Computed values

Q: What does rev-vdW-DF2 give for monoclinic Se2S (P21, no. 4) (remark: doubtful: it relaxed to a cell whose proportions differ from the given one's by over 8%)?
A: The directionally averaged hole effective mass (harmonic mean) is 1.082 m_0.

Q: What does rMS-RPBEl give for trigonal PdNi2 (P-3m1, no. 164) (+1.5% isotropic strain within the (0001) plane)?
A: The computed band-gap energy is 0.0 eV.

Task: estimate the PBEsol result for Zr3NiLiCuAl3 (P-62c) (at 12 GPa).
Answer: computed band-gap energy 0.0 eV

Q: What does SCAN+rVV10 give for tetragonal MnFe2PtNi2 (P4mm, no. 99) (remark: doubtful: it includes the strain energy of another functional's geometry)?
A: The heat of formation is -0.3 eV per atom.

Q: What does LAK give for rhombohedral Li3NbS3Se (R3m, no. 160) (remark: doubtful: it includes the strain energy of another functional's geometry)?
A: The heat of formation is -1.3 eV per atom.

Task: estimate the r²SCAN result for rhombohedral Y4N3 (R-3m, no. 166) (under an applied pressure of 8 GPa).
Answer: mean density of states in a window of roughly ±0.2 eV centred on E_F 0.237 states/eV per atom

Task: estimate the PBEsol result for Mo4Mn5CrNi2 (C2/m).
Answer: lowest optical-branch frequency at the BZ center (negative for an imaginary mode) 100.3 cm-1

Q: What does WC give for tetragonal BaAlInPo4 (P422, no. 89) (remark: doubtful: it includes the strain energy of another functional's geometry)?
A: The configurational energy (I222 ordering taken as zero) is 1.814 meV/atom.

Q: What does HSE06@PBE give for triclinic Rb4SiO4 (P-1, no. 2)?
A: The computed min. direct gap is 4.353 eV.

Task: estimate the PBEsol result for Sr2Ca2AsBiO (I4mm) (-1.5% biaxial strain in the (110) plane).
Answer: 50th-percentile optical transition energy 3.474 eV, strain energy E_s 4.586 meV/atom and average in-plane stress (σ_xx + σ_yy)/2 (tensile > 0) -1.837 GPa

Task: estimate the rev-vdW-DF2+U result for anti-ThCr2Si2-type Gd2BiO2.
Answer: magnetic moment 2.8 μB per atom

Q: What does PBEsol give for Si3C2Sn (P3m1)?
A: The mean density of states in a window of roughly ±0.4 eV centred on E_F is 0.148 states/eV per atom, the Voigt–Reuss–Hill shear modulus is 67.81 GPa, the Hill-averaged Young's modulus is 172.3 GPa, the C11 is 196.2 GPa, the C12 is 84.06 GPa and the C13 is 67.79 GPa.

Task: estimate the PBEsol result for CsVBr6 (F-43m).
Answer: energy at which optical absorption first reaches 10 per micrometre 0.785 eV, refractive index at 193 nm 1.914 and extinction coefficient at 193 nm 0.197

Q: What does EAM (force field) give for trigonal Cu7Au2 (P-31m, no. 162)?
A: The C44 is 20.67 GPa, the VRH Poisson's ratio is 0.421, the polycrystalline longitudinal sound velocity is 3.441 km/s, the shear sound speed (polycrystalline) is 1.274 km/s and the Θ_D (elastic) is 182.2 K.

Q: What does LDA give for AuPb4P2 (C2/m)?
A: The computed band-gap energy is 0.0 eV.

Q: What does r²SCAN give for tetragonal ZrNbMo2Cr4C4 (I4mm, no. 107) (under an applied pressure of 7.5 GPa)?
A: The mean density of states in a window of roughly ±0.4 eV centred on E_F is 0.583 states/eV per atom.

Task: estimate the PET-OMAD-S (machine-learned potential) result for tetragonal Rb2GeBr2I2 (I4/mmm, no. 139).
Answer: heat of formation -1.3 eV per atom

Task: estimate the HISS+SOC result for Hf4Te5S3 (Cm) (remark: doubtful: the gap is so narrow that the bands may be crossed or inverted).
Answer: computed min. direct gap 0.213 eV

Task: estimate the TM result for Hf2TaS5Te (Cm).
Answer: mean density of states in a window of roughly ±0.2 eV centred on E_F 0.336 states/eV per atom

Task: estimate the SevenNet-l3i5+D3(BJ) (machine-learned potential) result for triclinic C18H15IF3NO (P1, no. 1) (remark: without LO-TO splitting).
Answer: maximum zone-center phonon frequency (no LO-TO splitting) 3307 cm-1

Task: estimate the MACE-MPA-0 (machine-learned potential) result for MgCu4Sn (F-43m) (-1.5% uniaxial strain along [001]).
Answer: atomic volume 15 Å^3/atom

Task: estimate the MACE-MPA-0+D3(BJ) (machine-learned potential) result for trigonal Mg3Ga3Si2SbO14 (P321, no. 150).
Answer: lowest optical-branch frequency at the BZ center (negative for an imaginary mode) -136.3 cm-1

Task: estimate the PBEsol result for Ag2CdSiSe2Te2 (Cm).
Answer: configurational energy (Fmm2 ordering taken as zero) -4.034 meV/atom

Q: What does HISS give for tetragonal Pd15AgSn4 (P4/mmm, no. 123)?
A: The mean density of states in a window of roughly ±0.4 eV centred on E_F is 0.344 states/eV per atom.

Task: estimate the PBEsol result for Au2HfSe3 (C2/m).
Answer: atomic volume 23 Å^3/atom

Task: estimate the HSE06 result for rhombohedral KNdSe2 (R-3m, no. 166) (remark: not the ground state).
Answer: magnetic moment 0.8 μB per atom

Task: estimate the r2SCAN+rVV10 result for rhombohedral ordered Zr0.5Ti0.5PdSi (R3m, no. 160).
Answer: directionally averaged hole effective mass (harmonic mean) 0.695 m_0

Q: What does LDA give for C4H6 (C2/m)?
A: The atomic volume is 8 Å^3/atom.

Task: estimate the TPSS result for tetragonal ordered PbMo0.5W0.5O4 (I-4, no. 82).
Answer: directionally averaged hole effective mass (harmonic mean) 1.451 m_0

Task: estimate the HSE06 result for CaCoGe (Pnma) (at 6 GPa).
Answer: mean density of states in a window of roughly ±0.4 eV centred on E_F 0.440 states/eV per atom, Voigt–Reuss–Hill shear modulus 55.88 GPa, Hill-averaged Young's modulus 144.3 GPa, enthalpy relative to the P4/nmm phase 111.6 meV/atom, VRH Poisson's ratio 0.291 and polycrystalline longitudinal sound velocity 5.684 km/s

Q: What does HSE06 give for monoclinic Sn3Te4 (C2/m, no. 12)?
A: The mean density of states in a window of roughly ±0.2 eV centred on E_F is 0.421 states/eV per atom.

Q: What does vdW-DF-C09 give for orthorhombic Sc3Nb3Rh4In6 (Amm2, no. 38)?
A: The mean density of states in a window of roughly ±0.4 eV centred on E_F is 0.614 states/eV per atom.